First-principles data

1. ordered In0.25Ga0.75As0.5Sb0.5 (space group R3m), -3% biaxial strain in the (11-20) plane: PET-OMat-S (machine-learned potential) elastic strain energy 15.38 meV atom⁻¹, mean in-plane normal stress in the tension-positive convention -2.942 GPa
2. Au2Cu2SnSb (space group I4mm), +2% biaxial strain in the (001) plane, other dimensions held: HSE06 hybrid DFT (remark: doubtful) elastic strain energy 8.584 meV atom⁻¹